Computed values

At the r2SCAN+rVV10 level, HexSH adsorbed on β-Si3N4(0001) with 6.0 NH2 and 6.0 NH per nm² (not dissociated, surface concentration 0.67E14 cm-2) (remark: not checked against measurements) shows an adsorption energy (negative if bound) of -0.64 eV.
According to rev-vdW-DF2, atomic N adsorbed on θ-TaN(0001), with a full layer of NH in the places of the next N (coverage of 1.12 nm⁻²) (remark: not checked against measurements; an idealized termination; a bond of the surface opens) has an adsorption energy (negative if bound) of -3.83 eV and an adsorption energy (against half a free N2 molecule) of 1.33 eV.
At the RPBE-D3//r2SCAN+rVV10 level, CO adsorbed on α-cristobalite SiO2(101) with 4.9 single silanols per nm² (coverage 0.61 per nm², intact) (remark: the same calculation in r2SCAN+rVV10 missed its lab check) shows an adsorption energy (negative if bound) of -0.18 eV.
According to rev-vdW-DF2//r2SCAN+rVV10, atomic O adsorbed on bare anatase TiO2(001) (coverage of 0.78 nm⁻²) (remark: not checked against measurements; the real surface's reconstruction is left out; a bond of the surface opens) has an adsorption energy (negative if bound) of -3.28 eV and an adsorption energy (against half a free O2 molecule) of -0.20 eV.
At the r2SCAN+rVV10 level, pyridine adsorbed on Ge(100)-(2×1), with one H on each dimer atom (not dissociated, surface concentration 0.78E14 cm-2) (remark: not checked against measurements) shows an adsorption energy (negative if bound) of -0.30 eV.
At the ωB97M-V//r2SCAN+rVV10 level, BuSH adsorbed on Si(111), with one H on each top Si atom (not dissociated, surface concentration 0.87E14 cm-2) (remark: not checked against measurements) shows an adsorption energy (negative if bound) of -0.42 eV.
At the RPBE-D3//r2SCAN+rVV10 level, Ti(C5Me5)(OMe)3 adsorbed on hydroxylated α-Al2O3(0001), with 15.3 bridging OH per nm² (not dissociated, surface concentration 0.73E14 cm-2) (remark: not checked against measurements) shows an adsorption energy (negative if bound) of -1.17 eV.
According to HSE06-D3//r2SCAN+rVV10, hexafluorobutadiene adsorbed on hydroxylated wurtzite ZnO(10-10), with 3.0 terminal OH, 3.0 bridging OH and 3.0 H2O per nm² (not dissociated, surface concentration 0.75E14 cm-2) (remark: not checked against measurements; at best metastable, as a reacted form is lower in r2SCAN+rVV10) has an adsorption energy (negative if bound) of -0.43 eV.